formula; symmetry; method; states at Fermi level with spin-orbit coupling [per eV per atom]
Ga₄Pt₄Pd₅; I4/m; r2SCAN meta-GGA; 0.38